DFT results

CaPdSeO6 (#149)
functional: HSE06
cell parameter a: 4.968 angstrom
length of lattice vector c: 5.049 angstrom

RbTlS2O8 (#155), Te incorporated on the S sublattice, 1/8 substitution
functional: DD-RSH-CAM
theoretical widest DOS gap near the Fermi level EF: 6.081 eV
theoretical gap between the highest occupied and lowest unoccupied levels: 6.081 eV